Calculations on a Nb dopant on a Ti site in Ti<sub>2</sub>In<sub>2</sub>O<sub>7</sub> [C2/m] with r2SCAN with HSE06 band edges (remark: further charges may be stable) yield a unpaired electrons (charge +1) of 0.00 and a unpaired electrons (charge 0) of 1.
With DFT-r2SCAN, we obtain for the (110) facet of PrP<sub>3</sub>O<sub>9</sub> (praseodymium metaphosphate) [C222<sub>1</sub>] (outermost layer PrO, subsurface 2 O, from the bulk band edges) (remark: 4f levels left out) an electron affinity of 0.61 eV.
With r2SCAN with HSE06 band edges, we obtain for a missing B atom in BiScB<sub>2</sub>O<sub>6</sub> [R-3] (remark: further charges may be stable) a transition level above valence band (+2/+1) of 0.87 eV, a transition level below conduction band (+2/+1) of 4.26 eV, a transition level above valence band (+1/-3) of 1.55 eV and a transition level below conduction band (+1/-3) of 3.58 eV.
With DFT-r2SCAN, we obtain for a randomly substituted solid solution of Pt<sub>3</sub>Ge<sub>0.25</sub>Al<sub>0.75</sub> [I4/mcm] a mixing energy of -3.7 meV/atom, an interaction parameter of -0.080 eV per shared site, a density of 17.41 g/cm³ and a volume above Vegard's law of -0.1 %.
Calculations on the (001) surface of Nb2O5 [P1] (ending in 3 O over O, 3 O and 4 Nb, from the bulk band edges) with DFT-HSE06 yield an ionization potential of 7.11 eV. In the lab, Nb2O5 (phase not stated) shows an ionisation energy of 7.79 eV.
With r2SCAN+rVV10, we obtain for VNbS<sub>4</sub> [Pm] a layer thickness between outermost nuclei of 3.08 Å, a layer strain when freed of 0.0 %, a layer spacing in the crystal of 6.08 Å and a shortest contact between layers of 3.55 Å.
With DFT-HSE06, we obtain for the Si–C complex (Si<sub>Hf</sub>–C<sub>O</sub>) in ferroelectric orthorhombic hafnium oxide (remark: some electrons of C_O–Si_Hf(-4) may be the host's own) a net spin moment (charge -4) of 0 μB.
Calculations on Se on O's site in Mg2OSe [Pmmn] with r2SCAN with HSE06 band edges yield a transition level above valence band (+1/0) of 0.51 eV and a transition level below conduction band (+1/0) of 3.06 eV.
With DFT-r2SCAN, we obtain for the (111) facet of ZrS (zirconium monosulfide) [P4/nmm] (outermost layer S, subsurface Zr) a tensile surface stress averaged over directions of 1.5 N/m.
With r2SCAN+rVV10, we obtain for the (0001) facet of GdKS<sub>2</sub> [R-3m] (outermost layer half a plane of K, subsurface S) a surface energy of 0.67 J/m2.
With DFT-r2SCAN, we obtain for the (11-1) surface of Tl4Si5O12 [C2/c] (ending in Tl (out of TlSi) over O, O, 2 O, Si (out of TlSi) and Tl, from the bulk band edges) an ionization potential of 5.88 eV.
Calculations on the CsDyZnSe3 (010) surface [Cmcm, No. 63] (top layer Cs, then 2 Se) with r2SCAN+rVV10 yield an outer atoms move out from slab middle (Cs) of -0.34 Å.
With DFT-HSE06, we obtain for the (001) surface of Ga2GeSe [I-42d] (ending in half a plane of Ga over GeSe, from the bulk band edges) an ionization potential of 5.01 eV.
Calculations on As on Ge's site in MgGeAs2 [I-42d] with DFT-HSE06 yield a zero phonon line (hole capture at charge 0) of 1.14 eV, a relaxation energy (hole capture at charge 0) of 0.19 eV, a mean phonon energy (hole capture at charge 0) of 25 meV, a lower bound on the Huang Rhys factor (hole capture at charge 0) of 7.4, a classical barrier to nonradiative capture (hole capture at charge 0) of 1.21 eV and an emission peak if radiative (hole capture at charge 0) of 0.95 eV.
With DFT-r2SCAN, we obtain for the (001) facet of Cu<sub>4</sub>Ti<sub>3</sub> [I4/mmm] (outermost layer Cu, subsurface Ti) a work function of 4.67 eV.
Calculations on an isolated Ta impurity in Ni<sub>3</sub>CoSi<sub>8</sub> [Pm-3m] with DFT-r2SCAN (remark: it replaces Si; with a chemical potential of -0.21 eV for the replaced atom) yield a heat of solution from its element of 0.79 eV.
With r2SCAN+U, we obtain for the (20-1) facet of Co<sub>3</sub>AsO<sub>8</sub> [C2/m] (outermost layer half a plane of Co, subsurface 4 O, from the bulk band edges) an ionization potential of 5.78 eV.
With DFT-r2SCAN, we obtain for the (001) facet of Ga<sub>4</sub>Au<sub>2</sub>Ca<sub>3</sub> [C2/m] (outermost layer Ga, subsurface Ca) a work function of 2.89 eV.
With DFT-HSE06, we obtain for Sb on Ge's site in BeCdGe2P4 [I-4] (site 2b at 0 0 0.5) a transition level above valence band (+1/0) of 1.24 eV, a transition level below conduction band (+1/0) of 0.48 eV, a transition level above valence band (0/-1) of 1.50 eV and a transition level below conduction band (0/-1) of 0.22 eV.
With DFT-r2SCAN, we obtain for the SmRh3C (111) surface [Pm-3m, No. 221] (top layer SmRh3, then C) a work function of 4.19 eV.
Calculations on the (111) facet of FeAl<sub>3</sub> (iron trialuminide) [P4<sub>2</sub>/mnm] (outermost layer half a plane of Al, subsurface Al) with DFT-r2SCAN yield a work function of 4.25 eV.
With DFT-HSE06, we obtain for the vacancy–Ca complex (V<sub>O</sub>–Ca<sub>Zr</sub>) in monoclinic zirconia (remark: shallow levels aren't counted) a lowest stable charge of -2 e.
Calculations on a Te dopant on an As site in InAs (indium arsenide) (in the growth environment that most promotes this defect) with r2SCAN+rVV10 with HSE06 band edges yield a formation energy with Fermi level at valence band top (charge +1) of -0.43 eV and a formation energy with Fermi level at valence band top (charge 0) of -0.01 eV.
With DFT-r2SCAN, we obtain for the (100) facet of CaB<sub>4</sub>O<sub>7</sub> (calcium tetraborate) [Pmn2<sub>1</sub>] (outermost layer half a plane of CaO, subsurface B, from the bulk band edges) an ionization potential of 5.60 eV.